DFT results

monoclinic Hg₂Cd₂S₃Te (space group Cm); DFT (r2SCAN); volume per atom: 28.0 Å3/atom
tetragonal CoRuCuAl₂ (space group P4mm), shear strain of +1.8% between the [001] and [100] directions; hybrid DFT (HSE06); calculated band gap: 0.00 eV
monoclinic RhCo₆ (space group C2/m), (001) in-plane biaxial strain of +1.5%; TM; mean density of states in a window of roughly ±0.2 eV centred on E_F: 1.049 states/eV per atom; spin polarization P close to the Fermi level: -67.84 %; maximum atom-resolved spin moment: 1.825 μ_B
hexagonal KTaO₂ (space group P6₃/mmc); DFT (PBEsol); B_0: 160 GPa
orthorhombic MgCdHgS₃ (space group C222₁); DFT (PBEsol); elastic Debye temperature θ_D: 214.1 K
orthorhombic Hg₃ZnS₂Se₂ (space group Cmm2), -1% [100] uniaxial strain; hybrid DFT (HSE06); calculated direct band gap: 0.635 eV
rhombohedral Hf₅Bi₂N₃ (space group R-3m), at the lattice parameters of Hf₅In₂N₃; DFT (PBEsol); mean density of states in a window of roughly ±0.2 eV centred on E_F: 0.441 states/eV per atom
rhombohedral RbMg₄P₃ (space group R-3m); MACE-MPA-0 (machine-learned potential); C44: 20.14 GPa; Hill-averaged Poisson ratio: 0.277; longitudinal sound velocity v_l (polycrystalline): 5.661 km/s; S-wave velocity of the polycrystalline material: 3.146 km/s; elastic Debye temperature θ_D: 362.1 K